Simulation summary

[r2SCAN] Y17Bi3HF59 [Pm]: elastic shear modulus = 48 GPa, Young's modulus E = 124 GPa
[r2SCAN] ZnSb3O8 [Immm, orthorhombic]: spectral width of the transparent region above the lowest plasmon frequency = 2.53 eV, energy width of the hyperbolic regime = 0.07 eV, chroma √(a*² + b*²) = 10, lightness in CIE L*a*b* colour space = 26, CIE a* = 1, b* value = -10
[r2SCAN] Y4CoN5 [Immm, orthorhombic]: elastic shear modulus = 121 GPa, Young's modulus E = 297 GPa
[PBEsol, with the gap widened to HSE06's] HfOS (hafnium oxysulfide) [P213, cubic], carriers: holes: ion-clamped dielectric constant (Eg increased to the HSE06 value) = 6.2, static relative permittivity εr with the bandgap opened to match HSE06 = 15.5
[HSE06] Mg7Ge2Bi2 [P-4m2, tetragonal]: calculated minimum direct band gap = 0.82 eV, calculated band gap including spin-orbit coupling = 0.40 eV, crystal density = 4.29 g/cm^3, decomposition energy (negative if stable) = 21 meV/atom
[r2SCAN] HfTa2N [P4/nmm, tetragonal], (110)-oriented surface: γ_surf = 2.21 J m-2
[HSE06] Cs5SnBiP2 [P21/c, monoclinic]: calculated minimum direct band gap = 1.20 eV, calculated band gap including spin-orbit coupling = 0.85 eV
[PBEsol] ScZrSe2 [P-6m2, hexagonal]: bulk modulus = 108 GPa
[r2SCAN] CaAlSiO4F [C2/c, monoclinic]: bulk modulus = 140 GPa
[r2SCAN+U] MgMnO3 ilmenite, (0001)-oriented surface: γ_surf = 1.11 J m-2
[r2SCAN, harmonic] BaPd5Sb4 [I-4, tetragonal], element: Ba: RMS displacement of Ba along one axis at 298 K (r2SCAN) = 0.157 angstrom
[r2SCAN+rVV10] NbNS [P213, cubic]: calculated minimum direct band gap = 2.05 eV